First-principles data

MgCdSe2 [R3m], (11-20) surface, 4.3 Å film by GGA-PBEsol → VBM depth below vacuum 6.1 eV
SnGeSiN4(010) surface [#11], film thickness 7.9 Å by r2SCAN+D3(BJ) → VBM depth below vacuum 5.9 eV
alpha-MgCl2 [R-3m], sheet, 3 layers by PBE+D3(BJ) → VBM depth below vacuum 8.1 eV
In2PSb [P3m1], (11-20) surface, 4.4 Å film by GGA-PBE → VBM depth below vacuum 5.2 eV
In2PAs(11-20) surface [#160], film thickness 6.4 Å by GGA-PBE → VBM depth below vacuum 5.1 eV
alpha-PbO2-type GeO2 [Pbcn], (001) surface, 7.2 Å film by GGA-PBEsol → VBM depth below vacuum 7.5 eV
ZnP2O6(001) surface [#15], film thickness 4.7 Å by PW91 → VBM depth below vacuum 8.1 eV
SrCl2(100) surface [#58], film thickness 9.9 Å by GGA-PBEsol → VBM depth below vacuum 7.5 eV
PdK2Cl6(111) surface [#225], film thickness 11.5 Å by r²SCAN → VBM depth below vacuum 7.2 eV
InAuSe2(11-20) surface [#160], film thickness 8.6 Å by GGA-PBE → VBM depth below vacuum 5.3 eV
Pt3Se4S2 [#146], isolated sheet, 2L by optB88-vdW (remark: doubtful) → VBM depth below vacuum 5.1 eV
Al2GaInP4(11-20) surface [#156], film thickness 3.9 Å by GGA-PBEsol → VBM depth below vacuum 5.8 eV